rhombohedral Zn₃Cd₄S₅Te₂ (No. 160), +1% biaxial strain in the (0001) plane, other dimensions held
functional: DFT-HSE06
theoretical minimum direct band gap: 0.513 eV
strain energy per atom: 1.898 meV per atom
mean in-plane stress σ∥ (positive = tensile): 1.159 GPa

hexagonal BiCuSr (No. 194)
functional: DFT-HSE06
theoretical minimum direct band gap: 0.200 eV

cubic AuCs₃O (No. 221)
functional: DFT-HSE06
theoretical minimum direct band gap: 0.875 eV

rhombohedral GaBAs₂ (No. 160)
functional: DFT (LDA)
theoretical minimum direct band gap: 0.349 eV